Computed values

In2Ga3Al2N7 [R3m, #160] by hybrid DFT (HSE06) => volume 12.2 Å³/atom
BeAg2GeTe3S [P1, #1] by hybrid DFT (HSE06) => volume 26.2 Å³/atom
Ga2B4N3P3 [P3m1] by PET-MAD-S 1.6 (machine-learned potential) => volume 11.3 Å³/atom
SrLaRu2Ge2 [P4mm, #99] by DFT-PBEsol => volume 22.0 Å³/atom
TiSn2NbSe3S5 [Pm] by r²SCAN+D3(BJ) => volume 22.9 Å³/atom
PbSnZnSe3 [Imm2] by SevenNet-0 (machine-learned potential) => volume 25.7 Å³/atom
BeZnGe2As4 [I-42m, #121] by WC => volume 21.0 Å³/atom
In2SnS5 [P1, #1] by DFT-PBEsol => volume 28.5 Å³/atom